DFT results

When GdPd₃B [Pm3̄m] is calculated with r2SCAN (remark: the crystal is unstable), the energy required to release solid Gd is 1.44 eV per atom.